hybrid DFT (HSE06) predicts that the Ge-vacancy pair (Ge$_{\mathrm{Ga}}$–Vac$_{\mathrm{N}}$) in wurtzite GaN (No. 186) (charge +1, spin 1/2, about C3v symmetry, nucleus: Ga with 3 N at 1.94 Å, 3.19 Å from the atom with the most spin, mean of 3 alike) has an e²qQ/h for ⁶⁹Ga of 45.1 MHz, a η of 0.16, a ∫(ρ↑ − ρ↓) dV over the atom's Voronoi cell of 0.090 electrons, a spin-up minus spin-down s occupation in the atom's PAW sphere of 0.014 electrons, a p-orbital spin population in the atom's PAW sphere of 0.024 electrons and an atomic d spin population ρ$_d$ (PAW sphere) of 0.006 electrons. hybrid DFT (HSE06) predicts that the Ca-vacancy pair (Ca$_{\mathrm{Ga}}$–Vac$_{\mathrm{Ga}}$) in β-Ga$_2$O$_3$ (No. 12) (charge -1, spin 1/2, on the Ga site with 4 O at a mean 1.84 Å and the Ga site with 6 O at a mean 2.00 Å, about C1 symmetry, nucleus: Ga with 5 O at 1.87 to 2.05 Å, 3.85 Å from the atom with the most spin) has an e²qQ/h for ⁶⁹Ga of 30.3 MHz, a η of 0.34, a ∫(ρ↑ − ρ↓) dV over the atom's Voronoi cell of 0.001 electrons and an atomic d spin population ρ$_d$ (PAW sphere) of 0.001 electrons.